At the SevenNet-l3i5 (machine-learned potential) level, Ti3Cu5 (P4/mmm) shows a minimum optical phonon frequency ω_min at the Γ point (imaginary modes negative) of 85.24 cm⁻¹. At the MACE-MPA-0 (machine-learned potential) level, Pd8CuAg (P4/m) shows a minimum optical phonon frequency ω_min at the Γ point (imaginary modes negative) of 92.81 cm⁻¹. According to r2SCAN meta-GGA, CsPuCO5 (P63/mmc) (remark: doubtful) has a minimum optical phonon frequency ω_min at the Γ point (imaginary modes negative) of 39.90 cm⁻¹. At the PET-OMAD-S (machine-learned potential) level, CuRuZn2 (Fm-3m, No. 225) shows a minimum optical phonon frequency ω_min at the Γ point (imaginary modes negative) of 160.6 cm⁻¹. According to HSE06 hybrid DFT, BaAuZn2Ge (I4mm) has a minimum optical phonon frequency ω_min at the Γ point (imaginary modes negative) of 72.29 cm⁻¹. According to DFT-LDA, C2N2Te3 (Pnma, No. 62) has a minimum optical phonon frequency ω_min at the Γ point (imaginary modes negative) of 27.47 cm⁻¹. At the MACE-MPA-0 (machine-learned potential) level, FePtAgCu (I-4m2) shows a minimum optical phonon frequency ω_min at the Γ point (imaginary modes negative) of 97.08 cm⁻¹. According to GGA-PBEsol, TiW3Co8 (P-4m2) has a minimum optical phonon frequency ω_min at the Γ point (imaginary modes negative) of -69.40 cm⁻¹. According to GGA-PBEsol, AlBi2MnO6 (R3, No. 146) has a minimum optical phonon frequency ω_min at the Γ point (imaginary modes negative) of -178.6 cm⁻¹. According to r2SCAN meta-GGA, La2O3-type N3U2 (remark: doubtful) has a minimum optical phonon frequency ω_min at the Γ point (imaginary modes negative) of 99.23 cm⁻¹. According to MACE-MPA-0 (machine-learned potential), Au4Sc3 (I4/mmm, No. 139) has a minimum optical phonon frequency ω_min at the Γ point (imaginary modes negative) of 50.02 cm⁻¹. At the SevenNet-l3i5 (machine-learned potential) level, Co3Fe2Ge (P-3m1, No. 164) shows a minimum optical phonon frequency ω_min at the Γ point (imaginary modes negative) of 54.15 cm⁻¹. At the GGA-PBEsol level, MoRu4V5 (P4/mmm, No. 123) shows a minimum optical phonon frequency ω_min at the Γ point (imaginary modes negative) of 70.86 cm⁻¹. According to GGA-PBEsol, HfIr3Y2 (P4/mmm, No. 123) has a minimum optical phonon frequency ω_min at the Γ point (imaginary modes negative) of 56.45 cm⁻¹. According to GGA-PBEsol, Ni2AgCu3 (P4/mmm) has a minimum optical phonon frequency ω_min at the Γ point (imaginary modes negative) of 89.96 cm⁻¹. At the MACE-MPA-0 (machine-learned potential) level, Lu2TaN3O (Immm) shows a minimum optical phonon frequency ω_min at the Γ point (imaginary modes negative) of -217.7 cm⁻¹. At the vdW-DF2 level, AsCl2H5 (Imm2, No. 44) shows a minimum optical phonon frequency ω_min at the Γ point (imaginary modes negative) of 39.93 cm⁻¹. According to EAM (force field), TiWPt2Al4 (Pmm2) has a minimum optical phonon frequency ω_min at the Γ point (imaginary modes negative) of 69.51 cm⁻¹. According to r2SCAN meta-GGA, GaMg3Pt4 (P4/mmm, No. 123) has a minimum optical phonon frequency ω_min at the Γ point (imaginary modes negative) of 50.20 cm⁻¹. At the PET-OMat-S (machine-learned potential) level, Fe3Gd4ReSi4 (I-42m, No. 121) shows a minimum optical phonon frequency ω_min at the Γ point (imaginary modes negative) of 75.44 cm⁻¹. According to GGA-PBEsol, Co2MgTa (Fm-3m, No. 225) has a minimum optical phonon frequency ω_min at the Γ point (imaginary modes negative) of 187.6 cm⁻¹. According to PET-MAD-S 1.6 (machine-learned potential), As2Bi3Ga5 (I-4m2, No. 119) has a minimum optical phonon frequency ω_min at the Γ point (imaginary modes negative) of 40.71 cm⁻¹. According to MACE-MPA-0 (machine-learned potential), CuLu2O4 (I4/mmm, No. 139) has a minimum optical phonon frequency ω_min at the Γ point (imaginary modes negative) of 41.78 cm⁻¹. At the MACE-MPA-0 (machine-learned potential) level, Co2CuIn (P4/mmm, No. 123) (remark: doubtful: it relaxed to a cell whose proportions differ from the given one's by over 8%) shows a minimum optical phonon frequency ω_min at the Γ point (imaginary modes negative) of 30.19 cm⁻¹.